Q: What does RPBE give for Cl on S's site next to N on S's site in 2H-WS2 [P63/mmc] (2H polytype, at the measured lattice, charge 0, C3v symmetry)?
A: The mean distance from N to 3 W neighbours (for the defect's N) is 2.011 Å.